Relaxed structures from a DFT study of these cases:
- a 2-atom Nb cluster on α-cristobalite SiO2(101) with 4.9 single silanols per nm²
- a single Nb adatom on α-cristobalite SiO2(101) with 4.9 single silanols per nm²
- a 3-atom Nb cluster on α-cristobalite SiO2(101) with 4.9 single silanols per nm²
- a 4-atom Nb cluster on α-cristobalite SiO2(101) with 4.9 single silanols per nm²
- a 5-atom Nb cluster on α-cristobalite SiO2(101) with 4.9 single silanols per nm²
- a 6-atom Nb cluster on α-cristobalite SiO2(101) with 4.9 single silanols per nm²

They can include metastable forms and reference structures, such as a clean host or a free molecule. Learned potentials proposed many of the starting structures, and made any amorphous part.

A slab (H16Nb3O64Si32, net moment 1 μB), relaxed in r2SCAN+rVV10 with the first 40 atoms held:
115
Lattice="12.8567 0 0 -2.0524 12.6918 0 0 0 26.8" pbc="T T F"
H 7.08 2.814 2
H 3.353 5.987 2
H -0.375 9.16 2
H 8.755 12.333 2
H 1.73 0.184 2.474
H 10.859 3.357 2.474
H 7.132 6.53 2.474
H 3.405 9.703 2.474
O 5.86 1.102 3.332
O 2.133 4.275 3.332
O 11.262 7.448 3.332
O 7.535 10.621 3.332
Si 6.589 2.542 3.355
Si 2.862 5.715 3.355
Si -0.866 8.888 3.355
Si 8.264 12.061 3.355
Si 2.254 0.294 3.843
O 9.267 0.518 3.774
Si 11.383 3.467 3.843
O 5.539 3.691 3.774
Si 7.656 6.64 3.843
O 1.812 6.864 3.774
Si 3.929 9.813 3.843
O 10.941 10.037 3.774
O 0 2.816 3.898
O 9.129 5.989 3.898
O 5.402 9.162 3.898
O 1.675 12.335 3.898
Si 5.232 0.017 4.345
O 2.383 1.84 4.29
Si 1.505 3.19 4.345
O 11.512 5.013 4.29
Si 10.634 6.363 4.345
O 7.785 8.186 4.29
Si 6.907 9.536 4.345
O 4.058 11.359 4.29
O 7.806 2.578 4.414
O 4.078 5.75 4.414
O 0.351 8.923 4.414
O 9.48 12.096 4.414
Si 9.104 1.72 4.845
Si 10.774 11.238 4.849
O 10.409 2.672 4.866
Si 5.38 4.893 4.854
O 6.68 5.851 4.861
Si 1.65 8.064 4.857
O 2.953 9.021 4.863
O -0.773 12.187 4.867
O 5.235 0.644 5.829
O 1.55 3.798 5.84
O 10.683 7.009 5.819
O 6.921 10.19 5.823
O 8.898 1.138 6.339
O 10.509 10.68 6.34
O 5.224 4.322 6.356
O 1.472 7.486 6.355
O 9.308 5.272 7.211
O 5.549 8.467 7.229
Si 4.637 0.4 7.304
O 0.203 2.093 7.306
Si 0.954 3.53 7.313
Si 10.051 6.709 7.266
Si 6.319 9.885 7.284
O 1.851 11.656 7.363
O 8.999 7.874 7.634
O 3.627 1.592 7.694
O -0.102 4.706 7.654
O 5.28 11.05 7.721
Si 9.481 1.318 7.836
Si 11.1 10.786 7.841
Si 5.742 4.516 7.88
Si 1.978 7.668 7.886
O -0.285 10.141 7.859
O 10.945 0.664 7.961
O 7.221 3.897 8.092
O 3.461 7.058 8.078
O 5.892 0.475 8.338
O 9.605 2.869 8.254
O 5.858 6.078 8.278
O 2.08 9.219 8.309
O -1.613 12.33 8.328
Si 12.467 1.025 8.367
O 2.121 3.585 8.427
Si 8.769 4.249 8.351
O 11.221 6.73 8.381
Si 4.997 7.439 8.364
O 7.509 9.911 8.375
Si 1.189 10.568 8.388
Si 5.121 12.282 8.738
O 8.474 0.529 8.834
Si 3.443 2.739 8.849
O 4.721 3.736 8.847
Si -0.323 5.866 8.763
O 0.958 6.845 8.837
Si 8.803 9.021 8.76
O 10.103 9.978 8.831
O 12.562 1.707 9.842
O 8.989 4.93 9.816
O 5.165 8.152 9.821
O 1.13 11.155 9.869
H 9.896 4.902 10.152
O -0.7 5.194 10.2
H 6.057 8.138 10.193
O 8.432 8.337 10.189
O 3.277 2.065 10.289
O 4.833 11.726 10.274
H -0.23 4.391 10.446
H 8.787 7.458 10.362
H 4.692 10.778 10.392
H 0.143 1.217 10.546
Nb 3.312 0.158 10.855
Nb 5.712 0.42 11.73
H 3.949 11.74 12.965
H 4.919 1.396 13.228
Nb 2.106 12.357 13.216

A slab (H16Nb3O64Si32, net moment 1 μB), relaxed in PBEsol with the first 40 atoms held:
115
Lattice="12.8567 0 0 -2.0524 12.6918 0 0 0 26.8" pbc="T T F"
H 7.08 2.814 2
H 3.353 5.987 2
H -0.375 9.16 2
H 8.755 12.333 2
H 1.73 0.184 2.474
H 10.859 3.357 2.474
H 7.132 6.53 2.474
H 3.405 9.703 2.474
O 5.86 1.102 3.332
O 2.133 4.275 3.332
O 11.262 7.448 3.332
O 7.535 10.621 3.332
Si 6.589 2.542 3.355
Si 2.862 5.715 3.355
Si -0.866 8.888 3.355
Si 8.264 12.061 3.355
Si 2.254 0.294 3.843
O 9.267 0.518 3.774
Si 11.383 3.467 3.843
O 5.539 3.691 3.774
Si 7.656 6.64 3.843
O 1.812 6.864 3.774
Si 3.929 9.813 3.843
O 10.941 10.037 3.774
O 0 2.816 3.898
O 9.129 5.989 3.898
O 5.402 9.162 3.898
O 1.675 12.335 3.898
Si 5.232 0.017 4.345
O 2.383 1.84 4.29
Si 1.505 3.19 4.345
O 11.512 5.013 4.29
Si 10.634 6.363 4.345
O 7.785 8.186 4.29
Si 6.907 9.536 4.345
O 4.058 11.359 4.29
O 7.806 2.578 4.414
O 4.078 5.75 4.414
O 0.351 8.923 4.414
O 9.48 12.096 4.414
Si 5.377 4.895 4.85
Si 9.1 1.718 4.866
O 10.419 2.661 4.884
O 6.689 5.842 4.884
Si 1.655 8.066 4.859
O 2.959 9.025 4.879
Si 10.78 11.235 4.881
O -0.767 12.191 4.88
O 5.278 0.645 5.836
O 10.733 6.969 5.846
O 6.953 10.185 5.824
O 1.517 3.767 5.878
O 5.101 4.337 6.346
O 8.814 1.177 6.37
O 1.488 7.485 6.362
O 10.594 10.702 6.409
O 9.398 5.195 7.231
O 5.555 8.422 7.197
O 1.792 11.595 7.222
Si 4.631 0.319 7.275
Si 10.142 6.646 7.323
Si 6.315 9.858 7.269
O 0.208 2.051 7.388
Si 0.908 3.517 7.363
O 3.585 1.512 7.637
O 9.034 7.808 7.622
O 5.253 11.024 7.64
Si 5.716 4.503 7.835
O -0.1 4.681 7.806
O 10.837 0.649 7.942
Si 9.355 1.29 7.898
O 7.186 3.852 7.873
Si 1.976 7.663 7.897
Si 11.043 10.826 7.976
O 3.471 7.078 8.159
O -0.308 10.263 8.188
Si 8.678 4.253 8.346
O 5.846 6.041 8.316
O 2.07 9.224 8.342
O 5.784 0.357 8.413
O 9.477 2.827 8.421
Si 5.029 7.44 8.389
O 7.492 9.863 8.381
Si 1.246 10.616 8.415
Si 12.318 1.064 8.456
O 2.141 3.538 8.49
O 11.259 6.702 8.49
O -1.763 12.361 8.502
Si 3.505 2.655 8.767
O 4.756 3.663 8.844
O 0.96 6.83 8.845
Si 8.771 8.929 8.763
Si 5.033 12.15 8.789
O 8.369 0.445 8.882
O 10.047 9.925 8.896
Si -0.432 5.678 9.115
H 11.164 3.59 9.57
O 8.639 5.028 9.787
O 5.29 8.169 9.836
O 12.173 1.787 9.904
O 11.183 4.52 9.903
O 1.502 11.361 9.855
H 9.577 4.963 10.131
H 6.235 8.146 10.12
O 8.319 8.167 10.147
H 2.441 11.361 10.145
H -0.051 2.542 10.192
H 8.515 7.205 10.159
O 4.636 11.418 10.2
H 3.149 1.052 10.341
O 3.313 2.017 10.276
H 4.944 10.495 10.295
Nb 1.845 4.012 10.829
Nb 1.331 6.382 10.937
Nb -0.286 4.723 11.58

A slab (H16Nb3O64Si32, net moment 1 μB), relaxed in rev-vdW-DF2 with the first 40 atoms held:
115
Lattice="12.8567 0 0 -2.0524 12.6918 0 0 0 26.8" pbc="T T F"
H 7.08 2.814 2
H 3.353 5.987 2
H -0.375 9.16 2
H 8.755 12.333 2
H 1.73 0.184 2.474
H 10.859 3.357 2.474
H 7.132 6.53 2.474
H 3.405 9.703 2.474
O 5.86 1.102 3.332
O 2.133 4.275 3.332
O 11.262 7.448 3.332
O 7.535 10.621 3.332
Si 6.589 2.542 3.355
Si 2.862 5.715 3.355
Si -0.866 8.888 3.355
Si 8.264 12.061 3.355
Si 2.254 0.294 3.843
O 9.267 0.518 3.774
Si 11.383 3.467 3.843
O 5.539 3.691 3.774
Si 7.656 6.64 3.843
O 1.812 6.864 3.774
Si 3.929 9.813 3.843
O 10.941 10.037 3.774
O 0 2.816 3.898
O 9.129 5.989 3.898
O 5.402 9.162 3.898
O 1.675 12.335 3.898
Si 5.232 0.017 4.345
O 2.383 1.84 4.29
Si 1.505 3.19 4.345
O 11.512 5.013 4.29
Si 10.634 6.363 4.345
O 7.785 8.186 4.29
Si 6.907 9.536 4.345
O 4.058 11.359 4.29
O 7.806 2.578 4.414
O 4.078 5.75 4.414
O 0.351 8.923 4.414
O 9.48 12.096 4.414
Si 9.099 1.714 4.87
O 10.419 2.663 4.895
Si 5.374 4.891 4.856
O 6.69 5.841 4.894
Si 1.652 8.063 4.864
O 2.961 9.023 4.89
Si 10.779 11.233 4.881
O -0.766 12.193 4.891
O 5.283 0.66 5.833
O 10.717 6.978 5.849
O 6.949 10.187 5.83
O 1.526 3.786 5.877
O 5.087 4.31 6.345
O 8.825 1.136 6.364
O 1.461 7.462 6.358
O 10.585 10.667 6.397
O 5.575 8.411 7.22
O 1.819 11.588 7.215
Si 4.637 0.327 7.273
O 9.389 5.21 7.262
Si 10.127 6.668 7.333
Si 6.316 9.862 7.282
O 0.207 2.082 7.392
Si 0.92 3.548 7.369
O 3.566 1.502 7.639
O 9.016 7.829 7.649
O 5.238 11.018 7.659
O 7.201 3.788 7.828
Si 5.733 4.458 7.827
O -0.083 4.718 7.816
O 10.877 0.601 7.927
Si 9.393 1.254 7.885
Si 1.996 7.639 7.879
Si 11.086 10.802 7.948
O 3.483 7.003 8.084
O -0.273 10.195 8.124
Si 8.683 4.206 8.335
O 5.884 6.003 8.295
O 2.145 9.207 8.307
O 5.793 0.376 8.415
Si 12.363 1.032 8.432
O 9.534 2.804 8.372
Si 5.032 7.386 8.371
O 7.491 9.889 8.403
Si 1.276 10.577 8.386
O -1.669 12.354 8.432
O 2.149 3.557 8.504
O 11.251 6.736 8.498
Si 3.497 2.646 8.775
Si 8.782 8.967 8.788
Si 5.039 12.163 8.801
O 8.399 0.432 8.884
O 4.772 3.632 8.852
O 0.97 6.863 8.865
O 10.073 9.953 8.9
Si -0.435 5.715 9.127
H 11.187 3.607 9.537
O 8.578 4.911 9.812
O 1.471 11.308 9.846
O 12.215 1.694 9.915
O 11.202 4.522 9.896
O 5.213 8.083 9.85
H -0.024 2.425 10.227
H 9.488 4.887 10.202
H 6.13 8.058 10.197
O 8.365 8.25 10.208
H 2.39 11.313 10.185
O 4.642 11.46 10.231
O 3.297 2.009 10.285
H 8.623 7.315 10.297
H 3.12 1.05 10.359
H 4.992 10.565 10.387
Nb 1.866 4.096 10.928
Nb 1.286 6.463 10.997
Nb -0.307 4.757 11.624

A slab (H16Nb3O64Si32, net moment 1 μB), relaxed in PBEsol with the first 40 atoms held:
115
Lattice="12.8567 0 0 -2.0524 12.6918 0 0 0 26.8" pbc="T T F"
H 7.08 2.814 2
H 3.353 5.987 2
H -0.375 9.16 2
H 8.755 12.333 2
H 1.73 0.184 2.474
H 10.859 3.357 2.474
H 7.132 6.53 2.474
H 3.405 9.703 2.474
O 5.86 1.102 3.332
O 2.133 4.275 3.332
O 11.262 7.448 3.332
O 7.535 10.621 3.332
Si 6.589 2.542 3.355
Si 2.862 5.715 3.355
Si -0.866 8.888 3.355
Si 8.264 12.061 3.355
Si 2.254 0.294 3.843
O 9.267 0.518 3.774
Si 11.383 3.467 3.843
O 5.539 3.691 3.774
Si 7.656 6.64 3.843
O 1.812 6.864 3.774
Si 3.929 9.813 3.843
O 10.941 10.037 3.774
O 0 2.816 3.898
O 9.129 5.989 3.898
O 5.402 9.162 3.898
O 1.675 12.335 3.898
Si 5.232 0.017 4.345
O 2.383 1.84 4.29
Si 1.505 3.19 4.345
O 11.512 5.013 4.29
Si 10.634 6.363 4.345
O 7.785 8.186 4.29
Si 6.907 9.536 4.345
O 4.058 11.359 4.29
O 7.806 2.578 4.414
O 4.078 5.75 4.414
O 0.351 8.923 4.414
O 9.48 12.096 4.414
Si 9.107 1.715 4.867
O 10.409 2.679 4.881
Si 5.38 4.893 4.875
O 6.69 5.845 4.88
Si 1.649 8.062 4.87
O 2.959 9.017 4.881
Si 10.786 11.241 4.862
O -0.767 12.2 4.879
O 5.257 0.661 5.831
O 1.542 3.842 5.824
O 10.613 6.988 5.845
O 6.944 10.161 5.837
O 8.925 1.127 6.372
O 5.198 4.362 6.403
O 1.409 7.51 6.378
O 10.623 10.687 6.379
O -0.01 2.219 7.21
Si 4.588 0.408 7.28
Si 0.829 3.611 7.252
Si 9.973 6.792 7.317
O 5.462 8.5 7.26
Si 6.245 9.921 7.275
O 1.764 11.667 7.256
O 9.151 5.386 7.361
O 3.552 1.615 7.601
O -0.176 4.844 7.554
O 5.219 11.144 7.558
O 8.979 8.027 7.67
Si 9.367 1.329 7.927
Si 1.904 7.69 7.922
Si -1.762 10.963 7.914
Si 5.609 4.565 7.97
O 3.379 7.061 8.098
O 10.854 0.76 8.224
O -0.314 10.327 8.238
O 9.462 2.91 8.282
O 7.084 3.948 8.265
O 2.031 9.252 8.337
O -1.631 12.536 8.267
O 5.748 0.449 8.417
Si 12.4 1.199 8.404
O 1.972 3.605 8.405
Si 8.645 4.288 8.449
O 5.733 6.122 8.407
O 11.15 6.821 8.428
O 7.404 9.999 8.418
Si 1.254 10.667 8.446
Si 4.896 7.526 8.453
Si 3.289 2.723 8.764
Si -0.41 5.905 8.766
Si 8.765 9.2 8.77
Si 4.99 12.217 8.761
O 8.327 0.521 8.878
O 4.552 3.736 8.885
O 0.875 6.887 8.899
O 10.002 10.233 8.868
O -0.178 1.923 9.848
O 5.078 8.331 9.851
O 1.544 11.386 9.888
O 8.956 4.866 9.976
H 0.761 1.876 10.142
O 12.025 5.093 10.127
O 4.608 11.418 10.135
O 2.885 1.971 10.162
H -0.461 4.193 10.236
H 9.91 4.867 10.239
O 8.611 8.448 10.229
H 4.887 10.476 10.192
H 2.485 11.346 10.175
H 3.244 1.071 10.3
H 5.593 7.795 10.628
Nb 7.656 6.522 10.967
H 8.386 8.91 11.077
Nb 5.728 6.373 12.543
Nb 7.738 6.838 13.302

A slab (H16Nb3O64Si32, net moment 1 μB), relaxed in rev-vdW-DF2 with the first 40 atoms held:
115
Lattice="12.8567 0 0 -2.0524 12.6918 0 0 0 26.8" pbc="T T F"
H 7.08 2.814 2
H 3.353 5.987 2
H -0.375 9.16 2
H 8.755 12.333 2
H 1.73 0.184 2.474
H 10.859 3.357 2.474
H 7.132 6.53 2.474
H 3.405 9.703 2.474
O 5.86 1.102 3.332
O 2.133 4.275 3.332
O 11.262 7.448 3.332
O 7.535 10.621 3.332
Si 6.589 2.542 3.355
Si 2.862 5.715 3.355
Si -0.866 8.888 3.355
Si 8.264 12.061 3.355
Si 2.254 0.294 3.843
O 9.267 0.518 3.774
Si 11.383 3.467 3.843
O 5.539 3.691 3.774
Si 7.656 6.64 3.843
O 1.812 6.864 3.774
Si 3.929 9.813 3.843
O 10.941 10.037 3.774
O 0 2.816 3.898
O 9.129 5.989 3.898
O 5.402 9.162 3.898
O 1.675 12.335 3.898
Si 5.232 0.017 4.345
O 2.383 1.84 4.29
Si 1.505 3.19 4.345
O 11.512 5.013 4.29
Si 10.634 6.363 4.345
O 7.785 8.186 4.29
Si 6.907 9.536 4.345
O 4.058 11.359 4.29
O 7.806 2.578 4.414
O 4.078 5.75 4.414
O 0.351 8.923 4.414
O 9.48 12.096 4.414
Si 9.106 1.712 4.871
O 10.412 2.678 4.892
Si 5.38 4.89 4.878
O 6.691 5.847 4.891
Si 1.648 8.06 4.873
O 2.96 9.017 4.891
Si 10.784 11.237 4.867
O -0.767 12.198 4.89
O 5.256 0.666 5.835
O 1.536 3.845 5.83
O 10.618 7.008 5.841
O 6.947 10.181 5.833
O 8.909 1.1 6.367
O 5.196 4.332 6.398
O 1.4 7.483 6.373
O 10.601 10.655 6.375
O 0.033 2.189 7.236
O 5.482 8.494 7.241
Si 4.593 0.411 7.292
Si 0.843 3.603 7.271
O 9.199 5.352 7.337
Si 9.983 6.784 7.314
Si 6.251 9.927 7.274
O 1.779 11.662 7.271
O 3.55 1.613 7.625
O -0.184 4.82 7.594
O 5.211 11.136 7.581
O 8.951 7.988 7.687
Si 9.4 1.291 7.912
Si 1.939 7.659 7.905
Si -1.74 10.903 7.903
Si 5.652 4.535 7.955
O 3.412 7.002 8.044
O 10.884 0.681 8.157
O 7.13 3.898 8.215
O -0.288 10.239 8.17
O 9.536 2.875 8.261
O 2.099 9.226 8.306
O -1.583 12.479 8.256
O 5.758 0.456 8.431
Si 12.425 1.132 8.395
O 1.993 3.618 8.421
Si 8.693 4.244 8.421
O 5.798 6.103 8.368
O 11.166 6.836 8.424
Si 4.924 7.487 8.413
O 7.417 10 8.417
Si 1.269 10.617 8.426
Si 3.313 2.736 8.788
Si -0.398 5.918 8.783
Si 8.764 9.176 8.782
Si 5.003 12.224 8.782
O 8.355 0.514 8.887
O 4.594 3.732 8.894
O 0.91 6.877 8.903
O 10.029 10.181 8.878
O 5.072 8.293 9.822
O -0.218 1.82 9.869
O 1.492 11.304 9.898
O 8.978 4.824 9.954
H 0.697 1.774 10.214
O 2.92 2.009 10.206
H 9.922 4.824 10.243
O -0.824 5.153 10.175
O 8.575 8.434 10.249
H 2.406 11.253 10.245
O 4.639 11.445 10.175
H 4.933 10.514 10.258
H 3.335 1.15 10.403
H -0.39 4.304 10.378
H 5.495 7.769 10.619
Nb 7.638 6.442 11.009
H 8.486 8.946 11.083
Nb 5.664 6.12 12.499
Nb 7.626 6.664 13.375

A slab (H16Nb4O64Si32), relaxed in r2SCAN+rVV10 with the first 40 atoms held:
116
Lattice="12.8567 0 0 -2.0524 12.6918 0 0 0 26.8" pbc="T T F"
H 7.08 2.814 2
H 3.353 5.987 2
H -0.375 9.16 2
H 8.755 12.333 2
H 1.73 0.184 2.474
H 10.859 3.357 2.474
H 7.132 6.53 2.474
H 3.405 9.703 2.474
O 5.86 1.102 3.332
O 2.133 4.275 3.332
O 11.262 7.448 3.332
O 7.535 10.621 3.332
Si 6.589 2.542 3.355
Si 2.862 5.715 3.355
Si -0.866 8.888 3.355
Si 8.264 12.061 3.355
Si 2.254 0.294 3.843
O 9.267 0.518 3.774
Si 11.383 3.467 3.843
O 5.539 3.691 3.774
Si 7.656 6.64 3.843
O 1.812 6.864 3.774
Si 3.929 9.813 3.843
O 10.941 10.037 3.774
O 0 2.816 3.898
O 9.129 5.989 3.898
O 5.402 9.162 3.898
O 1.675 12.335 3.898
Si 5.232 0.017 4.345
O 2.383 1.84 4.29
Si 1.505 3.19 4.345
O 11.512 5.013 4.29
Si 10.634 6.363 4.345
O 7.785 8.186 4.29
Si 6.907 9.536 4.345
O 4.058 11.359 4.29
O 7.806 2.578 4.414
O 4.078 5.75 4.414
O 0.351 8.923 4.414
O 9.48 12.096 4.414
Si 9.103 1.72 4.846
Si 5.373 4.89 4.834
Si 1.647 8.065 4.836
O 10.411 2.668 4.867
O 6.675 5.847 4.869
O 2.955 9.017 4.864
Si 10.783 11.238 4.855
O -0.774 12.198 4.864
O 5.263 0.681 5.822
O 1.536 3.832 5.83
O 10.715 6.997 5.831
O 6.902 10.099 5.861
O 8.889 1.127 6.332
O 5.144 4.249 6.297
O 1.429 7.448 6.302
O 10.627 10.676 6.361
O 9.36 5.307 7.24
Si 4.696 0.39 7.3
Si 1.001 3.653 7.341
Si 10.134 6.73 7.319
O 1.889 11.663 7.264
O 0.26 2.21 7.412
Si 6.352 9.902 7.362
O 5.539 8.509 7.514
O 9.091 7.931 7.654
O 5.357 11.122 7.709
Si 9.509 1.317 7.813
O 3.641 1.529 7.758
O 7.288 3.796 7.79
Si 5.817 4.425 7.751
O 0.065 4.869 7.775
Si 1.987 7.675 7.792
O 10.983 0.667 7.878
O 3.429 6.932 7.92
Si -1.668 10.855 7.873
O -0.188 10.229 8.035
O 5.9 5.995 8.114
O 2.257 9.238 8.107
O 9.67 2.873 8.207
Si 8.768 4.222 8.281
Si 4.942 7.266 8.338
Si 1.361 10.564 8.331
O -1.553 12.419 8.284
O 5.895 0.441 8.383
Si 12.469 1.074 8.366
O 2.269 3.674 8.37
O 7.576 9.943 8.414
O 11.239 6.736 8.482
O 8.522 0.557 8.849
Si 3.537 2.773 8.768
O 4.897 3.625 8.811
O 0.868 7.132 8.813
Si 8.894 9.072 8.783
O 10.176 10.059 8.849
Si 5.163 12.302 8.798
Si -0.348 5.836 9.068
H 11.494 3.61 9.577
O 8.688 4.806 9.789
O 12.322 1.663 9.878
O 11.418 4.533 9.874
O 1.528 11.104 9.855
O 4.911 7.545 9.978
H 9.582 4.836 10.175
O 8.556 8.432 10.239
H 2.413 11.062 10.236
H 0.226 2.072 10.32
O 3.161 2.349 10.319
O 4.817 11.711 10.276
H 5.78 7.693 10.378
H 9.16 7.765 10.58
H 3.81 1.841 10.818
H 5.537 11.372 10.811
Nb 1.127 7.038 11.011
Nb 2.169 4.512 11.227
Nb -0.161 5.057 11.542
Nb 3.392 6.436 11.477

A slab (H16Nb4O64Si32), relaxed in r2SCAN+rVV10 with the first 40 atoms held:
116
Lattice="12.8567 0 0 -2.0524 12.6918 0 0 0 26.8" pbc="T T F"
H 7.08 2.814 2
H 3.353 5.987 2
H -0.375 9.16 2
H 8.755 12.333 2
H 1.73 0.184 2.474
H 10.859 3.357 2.474
H 7.132 6.53 2.474
H 3.405 9.703 2.474
O 5.86 1.102 3.332
O 2.133 4.275 3.332
O 11.262 7.448 3.332
O 7.535 10.621 3.332
Si 6.589 2.542 3.355
Si 2.862 5.715 3.355
Si -0.866 8.888 3.355
Si 8.264 12.061 3.355
Si 2.254 0.294 3.843
O 9.267 0.518 3.774
Si 11.383 3.467 3.843
O 5.539 3.691 3.774
Si 7.656 6.64 3.843
O 1.812 6.864 3.774
Si 3.929 9.813 3.843
O 10.941 10.037 3.774
O 0 2.816 3.898
O 9.129 5.989 3.898
O 5.402 9.162 3.898
O 1.675 12.335 3.898
Si 5.232 0.017 4.345
O 2.383 1.84 4.29
Si 1.505 3.19 4.345
O 11.512 5.013 4.29
Si 10.634 6.363 4.345
O 7.785 8.186 4.29
Si 6.907 9.536 4.345
O 4.058 11.359 4.29
O 7.806 2.578 4.414
O 4.078 5.75 4.414
O 0.351 8.923 4.414
O 9.48 12.096 4.414
Si 5.373 4.894 4.85
Si 1.645 8.059 4.836
Si 10.78 11.243 4.84
Si 9.104 1.719 4.857
O 10.41 2.67 4.866
O 6.681 5.843 4.866
O 2.948 9.019 4.867
O -0.768 12.189 4.867
O 5.253 0.607 5.847
O 1.519 3.859 5.82
O 10.7 6.999 5.821
O 6.994 10.148 5.845
O 5.136 4.338 6.347
O 1.417 7.399 6.286
O 10.571 10.681 6.337
O 8.903 1.152 6.359
O 5.632 8.424 7.237
O 0.258 2.146 7.282
Si 0.979 3.606 7.323
O 9.439 5.251 7.302
Si 10.165 6.694 7.309
Si 6.399 9.842 7.311
Si 4.73 0.39 7.353
O 1.921 11.659 7.484
O 3.709 1.569 7.73
O 9.082 7.859 7.661
O 5.372 11.022 7.699
O 7.246 3.854 7.821
Si 5.771 4.488 7.829
O -0.017 4.748 7.833
Si 2.038 7.564 7.757
Si -1.692 10.859 7.826
O 10.982 0.704 7.941
Si 9.483 1.298 7.867
O 3.52 6.928 7.85
O -0.229 10.181 7.907
O 2.196 9.143 8.086
Si 12.499 1.082 8.328
O 9.558 2.836 8.348
Si 8.728 4.229 8.342
O 5.898 6.033 8.298
Si 5.005 7.376 8.292
Si 1.294 10.447 8.325
O -1.545 12.405 8.267
O 5.972 0.438 8.383
O 2.219 3.6 8.363
O 11.35 6.812 8.39
O 7.552 9.792 8.461
Si 3.505 2.757 8.812
O 1.102 6.816 8.828
Si 8.942 9.023 8.764
O 10.157 10.075 8.812
Si 5.173 12.196 8.797
O 8.544 0.432 8.862
O 4.825 3.688 8.868
Si -0.353 5.818 9.069
O 5.045 8.146 9.732
O 12.501 1.745 9.821
H 11.57 3.66 9.766
O 8.575 4.91 9.81
O 11.317 4.596 9.868
O 1.29 10.758 9.959
O 4.774 11.54 10.231
H 0.492 1.853 10.268
O 3.149 2.169 10.285
H 9.434 4.962 10.263
O 9.03 8.335 10.269
H 2.165 10.934 10.342
H 8.519 7.518 10.371
H 4.468 7.845 10.442
H 5.15 10.676 10.427
H 3.863 1.881 10.856
Nb 1.072 7.05 11.053
Nb 11.307 7.866 11.258
Nb 0.325 9.259 11.515
Nb -0.783 5.583 11.612

A slab (H16Nb4O64Si32), relaxed in r2SCAN+rVV10 with the first 40 atoms held:
116
Lattice="12.8567 0 0 -2.0524 12.6918 0 0 0 26.8" pbc="T T F"
H 7.08 2.814 2
H 3.353 5.987 2
H -0.375 9.16 2
H 8.755 12.333 2
H 1.73 0.184 2.474
H 10.859 3.357 2.474
H 7.132 6.53 2.474
H 3.405 9.703 2.474
O 5.86 1.102 3.332
O 2.133 4.275 3.332
O 11.262 7.448 3.332
O 7.535 10.621 3.332
Si 6.589 2.542 3.355
Si 2.862 5.715 3.355
Si -0.866 8.888 3.355
Si 8.264 12.061 3.355
Si 2.254 0.294 3.843
O 9.267 0.518 3.774
Si 11.383 3.467 3.843
O 5.539 3.691 3.774
Si 7.656 6.64 3.843
O 1.812 6.864 3.774
Si 3.929 9.813 3.843
O 10.941 10.037 3.774
O 0 2.816 3.898
O 9.129 5.989 3.898
O 5.402 9.162 3.898
O 1.675 12.335 3.898
Si 5.232 0.017 4.345
O 2.383 1.84 4.29
Si 1.505 3.19 4.345
O 11.512 5.013 4.29
Si 10.634 6.363 4.345
O 7.785 8.186 4.29
Si 6.907 9.536 4.345
O 4.058 11.359 4.29
O 7.806 2.578 4.414
O 4.078 5.75 4.414
O 0.351 8.923 4.414
O 9.48 12.096 4.414
Si 1.644 8.062 4.826
Si 10.78 11.243 4.842
Si 9.105 1.718 4.859
O 10.409 2.671 4.866
Si 5.374 4.893 4.853
O 6.681 5.845 4.865
O 2.949 9.019 4.868
O -0.768 12.189 4.867
O 1.5 3.862 5.82
O 10.709 6.987 5.835
O 6.992 10.18 5.826
O 5.231 0.568 5.864
O 1.384 7.393 6.257
O 10.587 10.68 6.344
O 8.921 1.141 6.36
O 5.171 4.329 6.351
O 5.731 8.39 7.22
O 0.369 2.043 7.266
Si 0.999 3.544 7.326
O 9.534 5.194 7.327
Si 10.221 6.65 7.334
Si 6.418 9.844 7.29
Si 4.766 0.351 7.392
O 2.022 11.6 7.615
O 3.584 6.904 7.668
Si 2.077 7.487 7.698
O 9.112 7.774 7.742
O 5.363 10.982 7.715
O 3.727 1.509 7.784
O 7.295 3.866 7.837
Si 5.81 4.478 7.834
Si -1.639 10.816 7.823
O 11.032 0.686 7.915
Si 9.525 1.264 7.862
O -0.078 4.583 7.897
O -0.164 10.172 7.877
O 2.215 9.05 8.105
Si 5.02 7.356 8.24
Si 12.546 1.041 8.333
O 2.27 3.594 8.324
O 5.922 6.02 8.313
O -1.536 12.339 8.336
O 6.05 0.463 8.367
O 9.587 2.789 8.371
Si 8.784 4.194 8.367
O 11.445 6.777 8.406
O 7.615 9.841 8.393
Si 1.345 10.365 8.392
O 1.211 6.6 8.707
Si 3.535 2.743 8.816
Si 8.937 9.008 8.761
O 10.255 9.946 8.802
Si 5.209 12.178 8.799
O 8.616 0.361 8.853
O 4.869 3.654 8.861
Si -0.271 5.702 9.127
O 4.937 8.114 9.682
O 12.548 1.737 9.811
O 8.69 4.872 9.837
H 11.636 3.695 9.951
O 11.382 4.632 10.026
O 1.331 10.599 10.04
H 9.583 4.894 10.236
H 4.122 7.975 10.197
O 4.792 11.544 10.238
H 0.544 1.826 10.256
O 3.148 2.21 10.303
O 8.946 8.47 10.317
H 2.197 10.841 10.405
H 8.439 7.675 10.526
Nb 11.406 7.976 10.478
H 5.175 10.689 10.455
H 3.85 1.928 10.893
Nb 1.499 6.667 10.921
Nb 0.398 8.86 11.456
Nb -0.533 5.907 11.668
